First-principles data

formula  theory  remark  Mo-P bond length in the transition state (breaking bond) [Å]  absolute value of the transition-state imaginary frequency, frozen slab [cm-1]  net Bader charge of the adsorbate at the transition state [e]  ZPE correction to Ea,fwd [eV]
Mo(NH2)(PF3)3* → Mo(NH2)(PF3)2* + PF3* on the Mo/N-terminated β-Mo2N(001) surface  rev-vdW-DF2  further bonds break past the saddle  2.62  49  -1.33  -0.04